First-principles data

Q: What does MS1 give for monoclinic Ge2SnTe4 (space group C2/m, #12)?
A: The formation energy from the elements is -0.1 eV per atom.

Q: What does PET-MAD-S 1.6 (machine-learned potential) give for half-Heusler AlLiSi?
A: The formation energy from the elements is -0.2 eV per atom.

Q: What does DFT (PBEsol) give for Ca5OSe4 (space group I-4m2)?
A: The formation energy from the elements is -2.0 eV per atom.

Task: estimate the OFR2 result for tetragonal Ru3NbTaZr (space group P4mm, #99) (remark: doubtful: it includes the strain energy of another functional's geometry).
Answer: formation energy from the elements -0.4 eV per atom

Q: What does MACE-MPA-0 (machine-learned potential) give for rhombohedral Hg7Se6Te (space group R3m, #160)?
A: The formation energy from the elements is -0.2 eV per atom.

Q: What does DFT (r2SCAN) give for tetragonal K2RbFrOBr2 (space group I4mm, #107)?
A: The formation energy from the elements is -1.7 eV per atom.

Q: What does DFT (PBEsol) give for tetragonal CaTl2GeS4 (space group I-42m, #121)?
A: The formation energy from the elements is -0.8 eV per atom.

Task: estimate the r²SCAN+rVV10 result for monoclinic Sb4Te4SeS (space group P2/m, #10).
Answer: formation energy from the elements -0.2 eV per atom

Q: What does DFT (r2SCAN) give for rhombohedral ScKS2 (space group R-3m, #166)?
A: The formation energy from the elements is -2.0 eV per atom.

Task: estimate the SCAN+rVV10 result for Rb2HgGeSe4 (space group I-42m).
Answer: formation energy from the elements -0.8 eV per atom

Q: What does DFT (LDA) give for tetragonal Sr2TeF2 (space group I4/mmm, #139) (remark: doubtful: it includes the strain energy of another functional's geometry)?
A: The formation energy from the elements is -3.2 eV per atom.

Q: What does DFT (PBEsol) give for rhombohedral TlAcSe2 (space group R-3m, #166)?
A: The formation energy from the elements is -1.4 eV per atom.